Calculated properties

Formula & Space group & System & Functional & Result \\
\hline
Co2 Ni1 Sn2 & P3m1, trigonal & - & HSE & theoretical E_g 0.00 eV \\
Pd3PtSi2 & I-42d & - & r²SCAN & formation energy -0.68 eV/atom \\
Ac1 Na1 Sr2 Te4 & P2/m, monoclinic & - & GGA-PBEsol & formation energy -1.53 eV/atom \\
Ba1 Na1 O6 Ti2 & P4/mmm, tetragonal & - & GGA-PBEsol & formation energy -2.75 eV/atom \\
Li4 N6 Si1 Sn1 Sr3 & Cm, monoclinic & - & GGA-PBEsol & formation energy -0.75 eV/atom \\
As2 Cs1 Mg4 P1 & P4/mmm, tetragonal & (100) biaxial strain, ε = -1% & DD-PBE0 & theoretical E_g 2.10 eV \\
Cd4 Mg2 S1 Se1 Te4 & Cm, monoclinic & - & r²SCAN & harmonic mean of the directional hole effective masses 0.291 m₀; Γ-point frequency of the computational cell's topmost phonon branch 265.8 cm^-1; energy of mixing ΔE_mix (reference states: MgCd2STe2 and MgCd2SeTe2, both in space group P3m1) -0.732 meV/atom \\
Ag2 B1 In1 Se4 & I-4, tetragonal & - & LDA & theoretical smallest direct gap 0.598 eV \\